DFT results

InGaNAs (space group Pmm2), Si substituting for As, under -2% of biaxial strain in the (100) plane (on the ordered crystal's own axes), 25% Si / rSCAN / mean density of states in a window of roughly ±0.4 eV centred on EF: 0.139 states/eV per atom
VCo2Sn (space group Fm-3m), (110) surface, 4.3 Å film / PBEsol / magnetic moment per atom: 0.1 Bohr magnetons per atom